[DFT-LDA] Au4WO4 (I4/mmm): mean atomic volume = 15 Å³ per atom
[MACE-MPA-0 (machine-learned potential)] Ba2O6SbSc (P4/mmm), P4/mmm order with 33% unlike pairs: mean atomic volume = 14 Å³ per atom
[SevenNet-0 (machine-learned potential)] ordered Hf0.5Zr0.5O2 (P-4m2), +0.5% biaxial strain in the (001) plane: strain energy Es = 0.939 meV per atom, mean biaxial stress (tension positive) = 2.608 GPa
[hybrid DFT (HSE06)] ordered In0.75Ga0.25Te0.5Se0.5 (P3m1): computed bandgap energy = 0.9 eV